Q: What does HSE give for N_O near the SiO2/Si3N4 interface (1.4 Å from interface 2 in a-SiO2, coordinated by 2 Si) (remark: one site in one model; this method missed its lab check)?
A: The (+1/0) charge transition level above the VBM of amorphous Si3N4 is 0.21 eV, the thermodynamic transition level (+1/0), energy below the conduction band minimum of amorphous Si3N4 is 4.23 eV, the (+1/0) charge transition level above the VBM of amorphous SiO2 is 2.55 eV, the thermodynamic transition level (+1/0), energy below the conduction band minimum of amorphous SiO2 is 4.92 eV, the (0/-1) charge transition level above the VBM of amorphous Si3N4 is 1.23 eV and the thermodynamic transition level (0/-1), energy below the conduction band minimum of amorphous Si3N4 is 3.21 eV.